Computed values

When an O atom (bonded to 3 In; 3.80 Å from the defect) at interstitial H (charge -1; as a hydroxyl; nearest metals Zn at 2.4 Å, Ga at 2.6 Å, In at 2.6 Å, In at 2.7 Å and Ga at 2.9 Å) in amorphous InGaZnO4 with a low mass density of 5.24 g cm⁻³ is calculated with r2SCAN meta-GGA (remark: such values missed their lab check; a learned potential made the glass; metals trap two of the electrons, and in HSE06 such forms are almost never as stable as charge +1), the quadrupole coupling C_Q of ¹⁷O is -2.91 MHz and the field-gradient asymmetry η is 0.65.